orthorhombic Au2Cu (Cmcm, no. 63) | r²SCAN | density: 16.16 g/cm³ | mean distance to the nearest neighbour: 2.675 Å | lattice constant a: 3.637 Å | lattice constant b: 12.38 Å | lattice constant c: 4.179 Å